First-principles data

Compound; System; Method; Remark; QTAIM charge of the Cl atom with the defect in the +2 charge state [e]; QTAIM charge of the Cl atom with the defect in the +1 charge state [e]; QTAIM charge of the Cl atom with the defect in the 0 charge state [e]
Y3Al5O12 garnet; interstitial Cl atom (Cl_i); DFT (r2SCAN); the guest may have taken a host atom's site; -0.70; -0.84; -0.85